Calculated properties

1. cubic magnesium oxide (MgO) (Fm-3m, No. 225), Rh on the Mg site (Rh_Mg), charge 0, spin 1/2, about D4h symmetry: DFT-HSE06 net spin on all the Mg atoms 0.01 electrons, net spin on all the O atoms 0.21 electrons, net spin on all the Rh atoms 0.78 electrons